DFT results

initially clean amorphous InGaZnO₄ with 3.4 O atoms per nm² each replaced by 2 Cl, 1.16 nm² surface cell / r²SCAN+rVV10 (remark: a rebuilt layer, which a real surface needn't reach; from a provisional projection; one patch of a glass that a learned potential made) / ICOHP(Cl-Ga), mean for added Cl bonded to 1 Ga -7.10 eV / ⟨ICOBI⟩(Cl–Ga), added Cl, CN_Ga = 1 0.89
asymmetric 24.7° tilt grain boundary about [110], (-6 6 5)/(-7 7 1) in bcc Mo / r2SCAN (remark: not checked against measurements) / grain-boundary energy γ_GB 2.07 J m⁻²